DFT results

crystal & symmetry & system & method & result \\
\hline
Ca9Cu2Zn4O14 & C2/m & - & HSE06 & volume per atom 13.5 Å³ per atom \\
LuMnSi & Pnma, No. 62 & - & r²SCAN & density 8.00 g/cm^3; energy relative to the most stable decomposition products -31 meV atom⁻¹; cohesive energy per atom 4.73 eV/atom; DOS at EF 0.69 per eV per atom \\
Ir₄CuGa₃ & I4/mmm, No. 139 & - & r²SCAN & volume per atom 13.5 Å³ per atom \\
ordered ZnSe₀.₇₅S₀.₂₅ & R3m, No. 160 & - & HSE06 & calculated direct gap Eg^dir 2.40 eV; calculated fundamental gap including spin–orbit effects 2.26 eV; density 4.93 g/cm^3; energy relative to the most stable decomposition products 10 meV atom⁻¹ \\
MoBr2Cl2 & P2/c & - & r2SCAN+D4 & volume per atom 28.1 Å³ per atom \\
CaY₂Te₂Se₂ & P2/m, No. 10 & - & r²SCAN & density 4.71 g/cm^3; energy relative to the most stable decomposition products 22 meV atom⁻¹; cohesive energy per atom 4.82 eV/atom \\
ordered PbZr₀.₅Ti₀.₅O₃ & I4mm, No. 107 & - & an optimally tuned hybrid (PBE-based) & optimally tuned short-range exact-exchange fraction 19.5 %; Wannier spread Ω of the orbital used for tuning 1.86 Å² \\
CaYAlO₄ & I4mm, No. 107 & - & r²SCAN & density 4.67 g/cm^3; energy relative to the most stable decomposition products 16 meV atom⁻¹; cohesive energy per atom 6.52 eV/atom \\
MgSn(BO3)2 & R-3 & O vacancy & the study of a defect in DD-RSH-CAM (with r2SCAN's lattice and size correction) & donor level below the CBM (DD-RSH-CAM) 3.75 eV; deepest defect level from the nearest band edge (DD-RSH-CAM) 3.75 eV \\
Zr₃Ir(0 0 1) slab & I-42m, No. 121 & - & r²SCAN & work function 3.22 eV \\
Ba₅Ru₂O₁₀(10-12) slab & P6₃/mmc, No. 194 & - & r²SCAN & surface energy 0.83 J/m² \\
Mn₅B₃ & I4/mcm, No. 140 & u: 6.7, j: 0.91, double counting: fixed, bands: pbesol, kelvin: 600 & PBEsol+DMFT at 600 K with U = 6.7 eV, J = 0.91 eV and a fixed double counting & magnetic-ion contribution to the states at the poorer edge of the DMFT gap (0 if there is no gap or a wide band sets it) 0.00 % \\
BiCo₂O₆ & P-31m, No. 162 & - & r2SCAN+DMFT at 600 K, paramagnetic & mass renormalisation factor within DMFT 1.41; DMFT-calculated electronic heat capacity coefficient per f.u. 29.2 mJ/(mol K²); largest equal-time local moment ⟨m_z²⟩^(1/2) from dynamical mean-field theory (DMFT) 1.35 Bohr magnetons; DMFT long-time local moment along one axis in the paramagnetic state, maximum over sites 0.31 Bohr magnetons; band gap of the paramagnetic state from DMFT 0.0 eV \\
olivine-type LiScSiO₄ & - & - & diffusion Monte Carlo on cohesion (with LDA's fixed nodes) & DMC atomization energy per atom 6.33 eV/atom \\
Fe₂Ni & Cmcm, No. 63 & - & r²SCAN & G 67 GPa; modulus of elasticity 179 GPa \\
ordered Ga₀.₇₅Al₀.₂₅Se & P6₃mc, No. 186 & - & a photovoltaic cell's simulation (drift-diffusion, with HSE06's gap and AMSET on r2SCAN's bands) & monochromatic cell efficiency η at 405 nm 31.2 %; fill factor (FF) under a 405 nm laser 80 %; short-circuit current per unit incident power under 405 nm laser illumination 310 mA/W; Voc (405 nm laser) 1.26 V \\